{"compound": "CdCoF4", "space_group": "Cmmm", "method": "HSE", "magnetic moment [μB/atom]": 0.50}
{"compound": "RbCuScN2", "space_group": "P-4m2", "method": "r²SCAN", "magnetic moment [μB/atom]": 0.19}
{"compound": "Co8Zn2Al3", "space_group": "R3c", "method": "GGA-PBE", "magnetic moment [μB/atom]": 0.77}
{"compound": "L12 Fe3Ga", "space_group": "Pm-3m", "system": "+1.5% biaxial strain in the (001) plane", "method": "GGA-PBE", "magnetic moment [μB/atom]": 1.73}
{"compound": "PtPdNi2", "space_group": "P4mm", "method": "WC", "magnetic moment [μB/atom]": 0.49}
{"compound": "Pb5Ti3Mn2O15", "space_group": "Pmm2", "method": "PBE+U", "magnetic moment [μB/atom]": 0.24}
{"compound": "VAlO3", "space_group": "R32", "system": "+3% uniaxial strain along [11-20]", "method": "GGA-PBEsol", "magnetic moment [μB/atom]": 0.40}
{"compound": "Y2Fe5Ni5", "space_group": "Amm2", "system": "+3% biaxial strain in the (001) plane, other dimensions held", "method": "GGA-PBE", "magnetic moment [μB/atom]": 1.19}